Calculated properties

With SCAN+rVV10, we obtain for a neutral O_i center in tetragonal TiSiO4 [P-42_1m] (48-atom cell, from the pure elements) (remark: doubtful: it includes the strain energy of another functional's geometry) an energy of formation of 2.32 eV.
Calculations on a neutral V_S center in tetragonal PdZr2S4 [I4_1/amd] (28-atom cell, from the pure elements) with HSE (remark: doubtful: it includes the strain energy of another functional's geometry) yield an energy of formation of 3.60 eV.
With GGA-PBEsol, we obtain for a neutral V_Sr center in cubic AlTiSr2O6 [Fm-3m] (40-atom cell, from the pure elements) an energy of formation of 9.23 eV.
Calculations on a neutral Cd-on-Zn antisite (site 1 of 3) in Cd2HgZn3S6 [Pm] (24-atom cell, from the pure elements) with PET-MAD-S 1.6 (machine-learned potential) yield an energy of formation of 0.47 eV.
With r²SCAN+D4, we obtain for a neutral Ga interstitial in GaAl5As4Sb2 [P2] (24-atom cell, from the pure elements) an energy of formation of 2.67 eV.
With GGA-PBEsol, we obtain for a neutral V_Y center (next to 3 As, 2 P and 1 S) in rhombohedral Y8As4P3S [R-3m] (32-atom cell, from the pure elements) an energy of formation of 5.83 eV.
Calculations on a neutral S vacancy (site 1 of 3) in Zn7S5Se2 [Imm2] (28-atom cell, from the pure elements) with GGA-PBEsol yield an energy of formation of 3.66 eV.
With LDA, we obtain for a neutral Se interstitial in Cd5Hg3S4Se4 [R3m] (48-atom cell, from the pure elements) (remark: doubtful: it includes the strain energy of another functional's geometry) an energy of formation of 1.25 eV.
Calculations on a neutral Cu_i center in tetragonal Zn4CuCa2Ge3 [P-4m2] (30-atom cell, from the pure elements) with MACE-MPA-0 (machine-learned potential) yield an energy of formation of 1.05 eV.
Calculations on a neutral Ag vacancy in AgF [P63/mmc] (36-atom cell, F-rich) with GGA-PBEsol yield an energy of formation of -1.03 eV.
With r²SCAN+rVV10, we obtain for a neutral V_As center (4-fold site) in tetragonal CuNi4Y2As3 [P-4m2] (30-atom cell, from the pure elements) an energy of formation of 3.79 eV.
With r²SCAN, we obtain for a neutral V_Ba center (site 1 of 2) in rhombohedral NbBiBa2O6 [R3] (30-atom cell, from the pure elements) (remark: doubtful) an energy of formation of 6.71 eV.
Calculations on a neutral W-on-Mo antisite (site 2 of 2) in NbWMo2Se8 [Cm] (24-atom cell, from the pure elements) with SOGGA (remark: doubtful: it includes the strain energy of another functional's geometry) yield an energy of formation of 0.39 eV.
With GGA-PBEsol, we obtain for a neutral V_Y center (site 1 of 2) in tetragonal RuY2LaCa [P4/mmm] (30-atom cell, from the pure elements) an energy of formation of 1.58 eV.
Calculations on a neutral V_O center (site 2 of 8) in monoclinic Ga2Cd3GeO8 [Cm] (28-atom cell, from the pure elements) with LDA (remark: doubtful: it includes the strain energy of another functional's geometry) yield an energy of formation of 3.63 eV.
With r²SCAN, we obtain for a neutral V_Sr center in a sheet of SrO4Cl2 (28-atom cell, from the pure elements) an energy of formation of 8.91 eV.
Calculations on a neutral V_La center (site 2 of 2) in orthorhombic La3CaSe4 [Cmmm] (32-atom cell, from the pure elements) with GGA-PBEsol yield an energy of formation of 2.38 eV.
With rVV10, we obtain for a neutral V_F center (next to 1 Au) in monoclinic AuCuF5 [C2/c] (28-atom cell, from the pure elements) an energy of formation of 2.18 eV.
Calculations on a neutral V_Ta center (14-fold site) in tetragonal WTa8 [I4/mmm] (27-atom cell, W-rich) with HSE (remark: doubtful: it includes the strain energy of another functional's geometry) yield an energy of formation of 4.04 eV.
With PET-OMAD-S (machine-learned potential), we obtain for a neutral Zn-on-Au antisite (site 1 of 3) in Sr2Au4Zn3Ga [P-4m2] (30-atom cell, from the pure elements) (remark: doubtful) an energy of formation of 0.59 eV.
Calculations on a neutral Sc_In center (site 1 of 2) in trigonal AlInScN3 [P3m1] (36-atom cell, from the pure elements) with LDA (remark: doubtful: it includes the strain energy of another functional's geometry) yield an energy of formation of -3.66 eV.
Calculations on a neutral V_N center (4-fold site) in triclinic CoLaN3 [P-1] (30-atom cell, from the pure elements) with r²SCAN yield an energy of formation of 1.47 eV.
Calculations on a neutral V_Ru center in tetragonal RuHf2Ge2 [P4/mbm] (30-atom cell, from the pure elements) with r²SCAN+SOC (remark: doubtful: it includes the strain energy of another functional's geometry) yield an energy of formation of 2.27 eV.
Calculations on a neutral Au_In center in tetragonal InZn2Au2 [P4/mbm] (30-atom cell, from the pure elements) with r²SCAN+D3(BJ) (remark: doubtful: it includes the strain energy of another functional's geometry) yield an energy of formation of -0.05 eV.
Calculations on a neutral V_Ge center (next to 6 Pt and 1 Ru) in orthorhombic NiPt4RuGe4 [Amm2] (30-atom cell, from the pure elements) with PET-OMat-S (machine-learned potential) yield an energy of formation of 2.25 eV.
With PET-OMAD-S (machine-learned potential), we obtain for a neutral Cu_i center in trigonal Bi2Sb4SeTe8 [P3m1] (45-atom cell, from the pure elements) (remark: doubtful: it includes the strain energy of another functional's geometry) an energy of formation of 0.55 eV.
With r²SCAN+SOC, we obtain for a neutral V_Te center (site 2 of 2) in hexagonal PdBaTe [P-6m2] (36-atom cell, from the pure elements) (remark: doubtful: it includes the strain energy of another functional's geometry) an energy of formation of 4.32 eV.
With r²SCAN-L, we obtain for a neutral v_H center (site 2 of 2) in monoclinic RbH4VO2F4 [C2/c] (24-atom cell, from the pure elements) (remark: doubtful: it includes the strain energy of another functional's geometry) an energy of formation of 0.98 eV.
With r²SCAN, we obtain for a neutral V_Ti center in monoclinic TaTi2Sc3N6 [C2/m] (36-atom cell, from the pure elements) an energy of formation of 3.43 eV.
Calculations on a neutral v_Pt center in tetragonal PtVZr2 [P4/mmm] (32-atom cell, from the pure elements) with r²SCAN (remark: doubtful: the cells may be in different spin or electronic states, so their differences needn't come from the stated change) yield an energy of formation of 0.75 eV.
Calculations on a neutral V_N center (site 2 of 3) in orthorhombic NbLaSr2N4 [Pmn2_1] (32-atom cell, from the pure elements) with HSE (remark: doubtful: it includes the strain energy of another functional's geometry) yield an energy of formation of 3.22 eV.
With HSE, we obtain for a neutral V_Ir center in orthorhombic AuIrLa3 [Cmcm] (30-atom cell, from the pure elements) (remark: doubtful: it includes the strain energy of another functional's geometry) an energy of formation of 2.37 eV.